Relaxed structures from a DFT study of interstitial O near the interface of amorphous HfO2 on amorphous InGaZnO4

They can include metastable forms and reference structures, such as a clean host or a free molecule. Learned potentials proposed many of the starting structures, and made any amorphous part.

A periodic cell (Ga40Hf80In40O321Zn40, charge -2), relaxed in HSE06:
521
Lattice="11 11 0 -11 11 0 0 0 26.3517" pbc="T T T"
O -3.165 12.051 0.038
O -4.983 8.413 0.116
O 6.043 8.426 0.117
O 7.839 12.083 0.05
In 1.706 9.337 0.241
In -9.315 9.317 0.255
O 4.335 5.753 0.44
O 4.339 16.73 0.437
O -5.853 11.076 0.454
O 5.173 11.09 0.461
Ga 0.831 4.364 0.728
O -7.602 8.275 0.67
O 3.42 8.306 0.674
Ga 0.86 15.337 0.724
In -1.53 2.189 0.901
O -0.646 5.638 0.892
In -1.518 13.167 0.868
O -0.614 16.614 0.901
Zn -5.784 13.02 0.992
Zn 5.238 13.028 1.003
O 0.178 8.005 1.117
O 0.177 18.982 1.126
O -3.359 9.78 1.513
O 7.648 9.825 1.523
Zn 6.96 7.459 1.574
Zn -4.023 7.562 1.63
O -3.828 5.471 1.707
O -3.823 16.408 1.694
In -6.205 9.566 1.806
In 4.856 9.579 1.818
In -1.302 9.598 1.889
O -10.299 10.308 1.857
O 0.753 10.313 1.854
In -9.162 12.046 1.927
In 1.884 12.052 1.92
In -1.321 20.549 1.874
O 0.776 2.882 2.008
O 1.819 5.417 1.957
O 0.808 13.87 2.006
O 1.845 16.382 1.973
Zn -3.741 11.594 2.054
Zn 7.266 11.615 2.111
In 3.619 6.63 2.221
O -7.377 13.136 2.171
O 3.661 13.143 2.201
Ga -2.013 16.505 2.244
In 3.629 17.599 2.238
Ga -2.018 5.558 2.255
O -2.211 7.488 2.321
O -4.369 13.417 2.298
O 6.631 13.449 2.338
O -2.224 18.464 2.282
Ga 0.636 17.76 2.45
Ga 0.63 6.805 2.46
O -1.771 3.714 2.638
O -1.724 11.847 2.607
O -1.749 14.654 2.619
O 9.226 11.954 2.708
Zn 2.909 3.773 2.845
O -5.667 7.768 2.786
O 5.359 7.763 2.767
O -7.835 10.434 2.813
O 3.224 10.457 2.809
Zn 2.952 14.772 2.887
Zn 6.202 15.225 2.904
Zn -4.804 15.189 2.955
O 1.966 7.854 3.119
O 1.951 18.837 3.108
O 4.463 4.89 3.407
O -5.173 10.845 3.356
O 5.871 10.868 3.43
O 4.509 15.868 3.453
O -0.54 5.965 3.643
Ga -9.411 9.621 3.581
Ga 1.663 9.643 3.585
O -0.548 16.919 3.623
Zn -6.796 11.918 3.683
Zn 4.232 11.936 3.727
In 0.082 3.881 3.803
Zn -2.817 13.427 3.823
In 0.123 14.853 3.806
O -0.692 9.307 3.937
Zn 8.184 13.481 3.86
O -0.719 20.333 3.932
O -9.781 11.619 4.098
O 1.249 11.597 4.106
O 1.978 4.032 4.541
O -3.328 6.001 4.517
In -1.874 7.618 4.548
O -3.337 17.018 4.465
In -1.891 18.615 4.497
In -0.779 11.37 4.62
In 10.204 11.407 4.644
O 2.021 15.004 4.579
In 5.812 7.211 4.733
In -5.218 7.205 4.753
Ga -4.155 10.38 4.79
O 3.7 6.889 4.898
O -3.708 8.654 4.928
Ga 6.848 10.398 4.895
O -4.248 14.341 4.866
O 3.667 17.799 4.881
O 7.294 8.666 4.99
O 6.798 14.273 5.037
O -0.801 2.681 5.217
O -2.822 11.669 5.161
O -0.76 13.587 5.154
O 8.201 11.657 5.311
O -7.261 12.728 5.348
O -8.997 9.4 5.426
O 2.158 9.472 5.424
O 3.776 12.692 5.429
In 3.62 4.881 5.457
In 3.656 15.815 5.556
Ga -3.714 15.816 5.827
Ga -3.731 4.831 5.875
Zn -5.553 13.163 5.971
Ga 3.013 8.019 6.134
In 2.06 11.586 6.119
In -8.986 11.693 6.107
Zn 5.503 13.088 6.082
Ga 2.987 18.985 6.066
O -5.333 16.626 6.249
O -5.351 5.636 6.294
O -5.027 11.07 6.258
O 5.976 11.059 6.367
O -1.04 18.489 6.394
O -1.092 7.501 6.498
O 0.016 10.709 6.51
O -0.008 21.852 6.55
O -6.233 8.436 6.614
O 4.752 8.461 6.739
Zn 0.372 19.83 6.702
Zn 0.383 8.78 6.811
Ga -0.343 14 6.925
Ga -0.292 3.066 6.968
Ga -3.24 11.922 7.056
Ga 7.917 11.987 7.17
O 0.207 15.723 7.186
O -2.54 15.798 7.209
O 1.885 18.352 7.347
O 0.084 4.799 7.437
O -2.686 4.921 7.39
O 1.81 7.45 7.373
Ga -6.101 10.102 7.389
Ga -1.136 16.994 7.426
O 3.297 4.708 7.455
Ga 4.906 10.113 7.516
O -4.436 13.29 7.487
O 1.117 2.029 7.595
Ga -1.239 6.093 7.632
O -7.835 10.68 7.62
O 1.052 12.89 7.598
O 3.371 15.441 7.59
Zn 5.559 6.947 7.704
Zn -5.398 6.997 7.73
O -1.74 13.038 7.678
O 6.557 13.193 7.711
O -1.71 2.204 7.846
O 3.185 10.732 7.802
O -2.498 10.466 7.912
Zn 1.797 16.554 8.038
Zn 1.74 5.634 8.176
O 8.613 10.642 8.205
In -0.637 11.331 8.456
In -0.401 0.448 8.642
O 7.232 7.252 8.588
O -3.786 7.349 8.712
O 0.589 20.364 8.664
In -3.235 3.505 8.907
O 0.64 9.52 8.884
In -3.177 14.354 8.88
Ga 4.419 4.511 8.961
O -5.264 10.329 8.96
Ga -8.671 9.963 9.113
O 5.853 10.331 9.052
Zn 2.159 13.26 9.072
O -6.454 6.478 9.247
In 7.677 9.122 9.187
O -6.962 13.753 9.199
O -0.588 17.559 9.151
O 4.515 6.415 9.259
In -3.41 9.284 9.309
Ga 2.418 9.965 9.328
Zn -5.58 12.398 9.348
Zn -8.763 13.205 9.256
Ga 4.257 15.539 9.301
O -0.698 6.613 9.385
Zn 5.56 12.343 9.437
O 4 13.627 9.569
O -4.771 15.527 9.559
O -1.401 14.911 9.776
O -9.448 11.421 9.855
O -3.74 12.567 9.872
Ga -0.007 19.171 9.908
O 3.688 8.845 10.038
O -7.464 8.918 9.987
O 6.108 15.535 10.013
Ga -0.06 8.263 10.072
O 2.486 16.378 10.093
O 2.35 5.458 10.214
O 7.145 13.056 10.321
In 6.398 6.464 10.425
O 2.147 11.384 10.439
O -0.883 11.832 10.446
O -2.031 4.037 10.524
Ga 3.186 18.13 10.505
O -1.626 19.785 10.479
In -4.631 6.669 10.554
Ga 3.226 7.077 10.608
O -1.677 8.966 10.57
O 9.927 12.051 10.562
Ga -1.216 16.531 10.555
O 1.463 13.86 10.82
O 1.304 2.798 10.883
Ga -1.357 5.711 10.907
O -6.594 11.609 10.855
O 6.599 8.619 11.028
Ga -6.147 9.845 11.001
O 1.394 18.799 11.036
O 1.431 7.983 11.146
O -4.543 8.865 11.09
Ga 5.03 9.721 11.086
O 5.104 11.552 11.252
In 8.084 11.627 11.414
In -0.553 13.739 11.369
O -2.748 17.061 11.443
In -0.663 2.877 11.591
O -2.82 6.485 11.648
Zn 0.581 11.082 11.561
In -3.097 11.985 11.649
In 3.454 12.756 11.582
Ga 1.897 4.34 11.685
Zn -9.836 11.561 11.745
Ga 1.851 15.466 11.665
Zn 6.846 14.413 11.788
O 0.041 16.123 11.843
O 0.015 5.012 11.91
O 4.681 6.635 11.896
O -6.434 6.763 11.866
O 3.71 3.818 12.136
O 3.64 14.892 12.072
O -2.35 13.77 12.302
In -2.405 19.197 12.326
In -6.631 12.868 12.446
In -2.205 8.588 12.586
O 0.504 20.971 12.619
O 4.4 9.344 12.794
O -6.662 9.545 12.783
O 0.008 9.729 12.782
O 8.324 10.243 12.843
Zn -2.964 15.491 12.84
Ga 4.517 16.245 12.878
Ga 1.04 19.259 12.909
Ga 4.633 5.149 12.963
Ga 1.036 8.2 13.04
O -4.748 12.317 13.007
O 0.116 12.461 13.003
O 7.565 12.955 12.976
O -0.203 1.583 13.145
O -2.703 10.632 13.139
O 6.244 15.616 13.224
O -0.588 7.259 13.298
O -8.354 12.022 13.288
O -0.611 18.425 13.33
O 2.908 12.05 13.445
O -4.764 15.419 13.428
O 2.022 17.679 13.408
O 2.033 6.584 13.468
Zn 5.606 8.105 13.516
Zn -5.351 8.396 13.473
O 1.372 14.95 13.54
O 1.394 3.881 13.577
Zn -3.144 5.913 13.727
Zn 10.093 10.75 13.683
O 7.348 7.51 13.763
O -3.639 7.784 13.829
Zn -0.899 11.041 13.956
Hf 0.17 16.616 14.037
O -1.665 4.613 14.071
Hf 0.186 5.533 14.095
Zn -7.805 10.236 14.128
Zn 3.42 10.253 14.147
O -1.576 15.682 14.19
Hf 1.465 13.127 14.358
Hf 1.327 2.096 14.463
O 1.942 8.775 14.709
O 4.18 16.48 14.708
O 4.312 5.428 14.785
Hf -3.923 12.142 14.825
Hf 7.307 12.133 14.758
O 1.815 19.806 14.753
O 5.581 13.348 15.18
Hf 2.935 18.111 15.247
Hf 3.019 6.964 15.257
O 4.745 8.138 15.324
O -6.306 8.164 15.273
O 8.924 11.032 15.293
O -5.769 13.255 15.256
Hf 5.658 15.323 15.431
Zn -2.709 18.172 15.351
O 0.733 11.24 15.542
O -2.05 11.634 15.484
O -3.352 14.019 15.539
Hf -5.116 15.2 15.496
O -10.398 11.335 15.564
O 5.981 10.889 15.731
O -3.717 5.351 15.783
O 8.313 13.457 15.848
O 0.142 13.809 15.831
O 1.463 16.69 15.795
O -0.01 2.846 15.882
O 1.672 5.546 15.896
O -0.749 6.045 15.924
O -4.997 10.844 15.876
O 2.86 13.617 15.868
O -7.728 10.617 16.041
O -8.33 13.444 15.969
O -1.042 17.252 16.027
O 3.397 10.627 16.087
O -3.753 16.617 16.099
Hf -1.856 4.351 16.173
Hf -1.942 15.38 16.236
Hf 4.427 12.291 16.543
Hf -1.062 1.196 16.56
Hf 1.412 9.635 16.63
O 7.62 8.466 16.689
Hf -9.694 9.766 16.67
Hf -6.702 12.206 16.684
Hf -5.251 8.999 16.788
Hf 5.741 9.117 16.759
Hf -0.671 12.177 16.788
O -3.52 8.121 16.944
O 2.449 7.786 17.135
O -0.176 8.273 17.143
O 2.361 18.832 17.138
O -0.213 19.355 17.184
Hf 0.599 6.408 17.446
Hf 1.709 14.396 17.391
O 5.318 15.334 17.364
Hf 1.67 3.361 17.509
O -5.646 15.304 17.454
Hf 0.526 17.479 17.463
O -0.222 15.346 17.575
O -0.168 4.356 17.657
O -5.965 7.41 17.927
O 5.173 7.445 17.945
O -0.633 10.543 17.927
O 10.344 10.666 17.873
O -2.726 4.669 17.999
O -5.262 12.47 18.109
O 5.737 12.497 18.051
O -2.764 15.536 18.088
Hf -4.284 6.097 18.154
Hf -1.982 8.76 18.16
Hf -4.375 16.991 18.23
Hf -1.979 19.867 18.174
O -1.731 2.054 18.315
O 2.222 10.227 18.331
O -8.804 10.314 18.344
O -1.755 12.995 18.285
O 3.356 13.336 18.308
O 0.926 12.853 18.355
O -7.642 13.291 18.352
O -6.003 9.928 18.528
O 5.046 9.94 18.548
O 2.019 16.172 18.51
O 2.066 5.138 18.605
O 0.917 2.005 18.713
O -3.115 10.372 18.672
O 7.898 10.475 18.662
Hf -7.535 8.501 19.018
Hf 3.52 8.499 19.038
O -2.928 18.215 19.057
O -2.924 7.193 19.198
Hf -5.885 14.2 19.211
Hf 5.134 14.242 19.155
Hf -1.234 3.854 19.31
O -0.447 6.125 19.334
Hf -1.249 14.814 19.302
O -0.469 17.084 19.311
O -5.212 5.289 19.715
O 1.63 7.779 19.696
Hf -1.477 11.435 19.679
Hf 9.57 11.548 19.654
Hf -8.571 11.847 19.741
Hf 2.48 11.817 19.651
O 1.581 18.765 19.669
Hf -4.792 11.246 19.782
Hf 6.238 11.28 19.793
O -5.227 16.228 19.831
O -1.084 8.859 20.028
O -1.087 19.824 20.028
O -4.251 13.489 20.207
O 6.754 13.499 20.166
Hf 1.336 5.777 20.4
O -6.55 12.257 20.424
O 4.465 12.273 20.371
Hf 1.329 16.754 20.364
O -2.425 4.826 20.574
O -8.125 9.912 20.63
O 2.941 9.934 20.606
O -10.599 11.173 20.624
O 0.431 11.184 20.569
O -2.395 15.812 20.597
O -6.82 7.596 20.66
O 4.213 7.592 20.682
O -1.369 13.226 20.749
O 0.425 14.985 20.661
O -1.418 2.295 20.802
O 0.366 4.062 20.769
O 4.088 14.841 20.795
Hf -1.782 6.743 20.915
O -6.942 14.82 20.853
Hf -1.798 17.76 20.866
Hf 0.744 9.123 21.031
O -2.996 11.212 20.993
O 8.052 11.227 20.991
Hf 0.722 20.118 21.059
O 2.194 12.979 21.342
O -8.831 12.995 21.443
O -5.097 9.906 21.457
O 5.933 9.938 21.452
Hf 4.63 16.718 21.599
Hf -3.51 3.533 21.723
Hf 4.606 5.707 21.657
Hf -3.556 14.569 21.738
O 0.112 17.994 21.737
O 0.129 7.052 21.766
O 7.827 7.84 21.84
Hf 0.287 2.287 21.911
O -3.167 7.837 21.866
Hf 0.317 13.233 21.866
O 2.493 5.949 22.021
O 2.492 16.918 21.979
O -4.528 5.199 22.294
Hf -6.892 9.209 22.262
Hf 4.133 9.227 22.267
Hf 4.059 13.331 22.305
Hf -3.177 9.781 22.416
Hf 7.858 9.79 22.406
Hf -6.956 13.324 22.354
O -4.546 16.214 22.351
O 2.03 8.713 22.6
O -0.998 9.568 22.574
O 2.008 19.668 22.611
O -0.971 20.537 22.591
O 3.983 11.226 22.84
O -2.077 5.69 22.892
O -7.047 11.204 22.855
O -4.917 13.434 22.893
O 6.096 13.426 22.86
O -2.081 16.699 22.895
O -5.962 7.38 23.083
O 5.035 7.404 23.112
O -2.371 13.931 23.246
O 4.104 15.287 23.21
O -2.368 2.939 23.289
O 4.087 4.293 23.257
O 0.551 11.825 23.442
Hf 1.485 17.937 23.449
O 0.525 0.844 23.473
Hf 1.485 6.994 23.474
O 0.334 14.399 23.508
O 0.335 3.419 23.559
Hf -3.799 6.725 23.554
Hf -3.778 17.739 23.577
O -2.545 11.123 24.017
O 8.474 11.106 24.031
O -3.804 8.761 24.126
O 7.226 8.772 24.122
O -7.807 13.093 24.317
O 3.19 13.11 24.264
Hf -1.363 15.437 24.342
Hf -1.371 4.455 24.374
Hf -0.656 10.425 24.373
Hf 10.351 10.419 24.394
O -7.089 9.251 24.505
O 3.923 9.286 24.511
O 0.049 6.05 24.614
O -4.937 11.311 24.56
O 6.083 11.322 24.56
Hf -3.752 12.999 24.569
Hf 7.222 13.038 24.596
O 0.057 17.02 24.61
O 2.913 6.376 24.717
O 2.919 17.34 24.693
O -5.157 5.842 24.886
O 5.865 5.873 24.914
O 0.581 8.653 24.897
Hf -6.935 11.225 24.876
Hf 4.086 11.258 24.866
O 0.576 19.631 24.905
Hf 1.142 2.068 25.025
Hf 1.153 13.071 24.995
Hf 3.954 4.386 25.215
Hf 3.972 15.367 25.174
O -2.559 6.353 25.285
Hf -6.463 7.424 25.336
Hf 4.551 7.445 25.334
O -2.542 17.341 25.294
O -2.818 3.63 25.637
O -2.793 14.589 25.611
O 5.51 14.043 25.7
O -5.482 14.092 25.735
Hf -3.771 10.034 25.787
Hf 7.249 10.054 25.791
O -0.26 0.82 25.942
Hf -0.889 7.302 25.881
O -1.74 9.258 25.877
O -0.253 11.817 25.905
O -0.29 14.351 25.938
Hf -0.877 18.277 25.88
O -1.731 20.248 25.903
O -0.313 3.357 25.959
O 2.206 3.71 26.004
O 2.226 14.696 25.985
O -8.676 11.367 26.123
O 2.344 11.403 26.11
Zn -4.134 4.924 26.25
Zn -4.174 15.818 26.248
